Computed values

crystal	case	functional	remark	In 1s binding energy shift in the initial-state approximation, relative to the In mean in the pristine film [eV]	initial-state contribution to the In 1s binding energy shift, referenced to the same atom with no defect present [eV]
In-Ga-Zn oxide (amorphous, 3:2:1 metal atomic ratio)	In atom (bonded to 5 O; 3.72 Å from the defect) at an O vacancy (charge 0; the missing O was bonded to 1 In and 2 Ga; nearest metals Ga at 1.5 Å, In at 1.9 Å, Ga at 2.2 Å, Ga at 3.4 Å and Ga at 3.5 Å)	r²SCAN	not checked against measurements; a learned potential made the glass; with the core hole its sign may differ	0.12	0.01
In-Ga-Zn oxide (amorphous, 3:1:1 metal atomic ratio)	In atom (bonded to 4 O; to 5 O without the defect; 2.57 Å from the defect) at an O vacancy holding one H (charge +1; as H on metal; the missing O was bonded to 4 In; nearest metals In at 2.1 Å, In at 2.2 Å, In at 2.6 Å, In at 2.6 Å and In at 3.7 Å)	r²SCAN	not checked against measurements; a learned potential made the glass; without the cell's charged background, about 0.2 eV higher per unit of positive charge; with the core hole its sign may differ	0.60	0.27
amorphous In-Ga mixed oxide with a molar In-to-Ga ratio of 1:2	In atom (bonded to 5 O; 3.19 Å from the defect) at interstitial H (charge +1; as a hydroxyl; nearest metals Ga at 2.5 Å, In at 2.6 Å, Ga at 2.7 Å, Ga at 2.8 Å and In at 3.2 Å)	r²SCAN	not checked against measurements; a learned potential made the glass; without the cell's charged background, about 0.2 eV higher per unit of positive charge; with the core hole its sign may differ	0.10	0.19
amorphous In-Zn oxide (In:Zn = 1:1)	In atom (bonded to 5 O; 2.83 Å from the defect) at interstitial H (charge +1; as a hydroxyl; nearest metals Zn at 2.5 Å, Zn at 2.6 Å, Zn at 2.6 Å, In at 2.6 Å and In at 2.8 Å)	r²SCAN	not checked against measurements; a learned potential made the glass; without the cell's charged background, about 0.2 eV higher per unit of positive charge; with the core hole its sign may differ	0.09	0.10